## Pd5PtGe3 (space group Amm2)
AM05 results
remark: doubtful: it includes the strain energy of another functional's geometry
mixing energy relative to Pt2Ge and Pd2Ge in the P-62m structure: -11.97 meV per atom